DFT results

MACE-MPA-0 (machine-learned potential) gives HInS2 in R3m a V/N of 21.8 Å3/atom. PET-MAD-S 1.6 (machine-learned potential) gives Sn2HfSiO8 in Imm2 (remark: without LO-TO splitting) an ω_max(Γ) of 839 cm⁻¹. SevenNet-0+D3(BJ) (machine-learned potential) predicts that BaAl2SnO6 in P-3m1 has a lowest Γ-point phonon frequency excluding acoustic modes (imaginary reported as negative) of 77.88 cm⁻¹. DFT (r2SCAN) gives Y2ZrP3 in I4/mmm (+1% (001) biaxial strain, out-of-plane dimension fixed) a density of electronic states g(E) within roughly 0.2 eV on either side of the Fermi level of 0.259 states/eV per atom, a strain energy of 3.637 meV atom⁻¹ and an average in-plane normal stress (+ tensile, − compressive) of 2.668 GPa.